DFT results

tetragonal La₂CaO₂ (I4/mmm)
functional: r2SCAN+rVV10
Im ε_inter at ħω = 0.5 eV: 17
Im ε_inter at ħω = 0.75 eV: 19
Im ε_inter at ħω = 1 eV: 10
Im ε_inter at ħω = 1.25 eV: 7.4
Im ε_inter at ħω = 1.5 eV: 4.7
Im ε_inter at ħω = 2 eV: 3.1

hexagonal InNi₂Sc (P6₃/mmc)
functional: r2SCAN
ρλ along the worst axis: 16.1 ×10⁻¹⁶ Ω m²

rhombohedral SnAc₂At₂ (R3̄m)
functional: r2SCAN+rVV10 shifted to the HSE06 gap
computed excess of the optical onset over the energy gap: 0.12 eV
photon energy at which the direct absorption coefficient reaches 10 μm⁻¹: 0.85 eV
589 nm absorption coefficient due to k-conserving transitions: 21 per μm
theoretical maximum power conversion efficiency of a 0.5 μm thick solar cell from direct absorption: 21.1 %

V3W2Ru (P4/mmm)
functional: r2SCAN
formation energy: -0.2 eV atom⁻¹

monoclinic PuLi₂Cl₈ (C2/m)
functional: r2SCAN+rVV10
total magnetic moment per atom: 0.4 μB per atom

FeZr6Br14 (Cmce)
functional: HSE06
computed bandgap: 2.1 eV

tetragonal TiScO (P4/nmm)
functional: r2SCAN
dip position in the reflection spectrum: 420 nm
reflectance at the local minimum of the reflection spectrum: 31 %

orthorhombic NiHf₂C (Cmcm)
functional: r2SCAN
volume-normalised absorption cross-section of a small spherical particle in water over 400–700 nm: 14 μm²/μm³
volume-normalised absorption cross-section of a small spherical particle in water over 700–1350 nm: 6.5 μm²/μm³